Calculations on a slab model of the tetragonal HfO<sub>2</sub> (101) surface (P42/nmc, free-standing, 2 cation layers) (indexed on a 3.6 × 3.6 × 5.2 Å cell, with 4 H2O taken up on each face per 45 Å² cell) with r²SCAN+rVV10 (remark: not checked against measurements; it may have no barrier to the lower form; only metastable) yield a total energy referenced to the bulk monoclinic (P21/c) crystal and isolated H<sub>2</sub>O molecules at T = 0 K of -95.4 meV per cation and an energy relative to the most stable structure found for this film of 34 meV per cation.
Calculations on an antipolar o-Hf<sub>0.5</sub>Zr<sub>0.5</sub>O<sub>2</sub> (001) film (Pbca, freestanding, 6 cation layers thick) (indexed on a 10.0 × 5.2 × 5.1 Å cell, Hf and Zr in alternate planes, with 5 H2O taken up on each face per 53 Å² cell) with LDA on r²SCAN+rVV10 geometries (remark: not checked against measurements) yield a total energy referenced to the bulk monoclinic (P21/c) crystal and isolated H<sub>2</sub>O molecules at T = 0 K of -219.4 meV per cation and a total energy of the corresponding bulk phase relative to the bulk m-phase (P21/c) of 27.2 meV per cation.
Calculations on a free-standing (110) film of 8 cation layers cut from monoclinic (P21/c) ZrO2 (with 1 H2O taken up on each face per 39 Å² cell) with one-shot HSE06 on r²SCAN+rVV10 orbitals and geometries (remark: not checked against measurements) yield a total energy referenced to the bulk monoclinic (P21/c) crystal and isolated H<sub>2</sub>O molecules at T = 0 K of 204.3 meV per cation.